DFT results

DFT (r2SCAN) run on tetragonal Ga4CoV5 (P4/m) finished: K_0 = 134 GPa
r²SCAN+rVV10 run on trigonal PbCd2As2 (P-3m1) finished: K_0 = 59 GPa
r²SCAN+U run on orthorhombic Fe10CaO16 (C222_1) finished: K_0 = 172 GPa
r²SCAN+rVV10 run on cubic In8SbAs7 (F-43m) finished: K_0 = 58 GPa